Computed values

GaLa4Mg3 [R-3m], pressurized to 3 GPa by PET-OMAD-S (machine-learned potential) (remark: without LO-TO splitting) -> ω_max(Γ) 219 cm-1
ordered CdS0.5Se0.25Te0.25 [I-42m] by PET-MAD-S 1.6 (machine-learned potential) -> Voigt–Reuss–Hill shear modulus 14.51 GPa, Hill-averaged Young's modulus 39.69 GPa, stiffness matrix element C11 61.38 GPa, stiffness matrix element C12 44.43 GPa, stiffness matrix element C13 44.64 GPa, stiffness matrix element C33 59.93 GPa
F6NO2P [C2/m], pressurized to 2 GPa by r2SCAN+D3(BJ) -> lowest Γ-point phonon frequency excluding acoustic modes (imaginary reported as negative) 57.84 cm-1
BaCuGe2Pt [I-4m2] by DFT-HSE06 -> lowest Γ-point phonon frequency excluding acoustic modes (imaginary reported as negative) -40.19 cm-1
Sc3CoIn2 [P4/mmm], +1.2% biaxial strain in the (110) plane by DFT-HSE06 -> N(E) within ~0.2 eV of EF 0.267 states/eV per atom, maximum local spin moment 1.820 μ_B, E(ε) − E(0) 2.748 meV atom⁻¹, average in-plane stress (tensile positive) 1.827 GPa
beta-Ge2Mo [I4/mmm], +4.5% [001]/[100] shear strain by rVV10 -> calculated Eg 0.00 eV [measured: unstrained Ge2Mo (phase not stated): band gap = 0 eV (metallic, no gap)]
ordered Ga0.75Al0.25Sb0.5As0.5 [Amm2] by DFT-r2SCAN -> mean atomic volume 25.8 Å³ per atom
Pd3Pt [Cmmm] by PET-OMAD-S (machine-learned potential) -> Voigt–Reuss–Hill shear modulus 48.47 GPa, Hill-averaged Young's modulus 135.6 GPa, Poisson's ratio (Hill) 0.399, aggregate compressional wave velocity VP 4.440 km/s, polycrystalline transverse sound velocity 1.821 km/s, ΘD (elastic) 251.0 K